Computed values

compound	system	method	remark	zinc-67 quadrupolar coupling C_Q [MHz]
InGaZnO4 with an amorphous structure	Zn atom (bonded to 5 O; 3.39 Å from the defect) at an O vacancy (charge +2; the missing O was bonded to 2 In, 1 Ga and 1 Zn; nearest metals Ga at 2.2 Å, Zn at 2.4 Å, In at 2.4 Å, In at 3.0 Å and Zn at 3.4 Å)	LAK on r2SCAN geometries	such values missed their lab check; a learned potential made the glass	15.3